{"compound": "h-BN", "space_group": "P63/mmc", "system": "Mg on B's site next to a vacancy of N, at the measured lattice, charge +1, spin 1/2, about Cs symmetry", "method": "DD-PBE0 on HSE06 geometries", "total spin population on the B atoms [electrons]": 0.03, "total spin population on the Mg atoms [electrons]": 0.00, "total spin population on the N atoms [electrons]": 0.97}